First-principles data

LiNpTiS$_4$ (Imma); r²SCAN; mean Bader charge (Li) 0.90 e; mean Bader charge (Np) 1.95 e; mean Bader charge (Ti) 1.84 e; mean Bader charge (S) -1.17 e
BVO (BiVO$_4$) (Pnna); r²SCAN; mean Bader charge (Bi) 2.02 e; mean Bader charge (V) 2.32 e; mean Bader charge (O) -1.08 e
Sr5P3 (C2/m); r²SCAN+rVV10; mean Bader charge (Sr) 1.26 e; mean Bader charge (P) -2.10 e
Na$_2$BaSi$_4$ (Ima2); r²SCAN; mean Bader charge (Na) 0.82 e; mean Bader charge (Ba) 1.32 e; mean Bader charge (Si) -0.74 e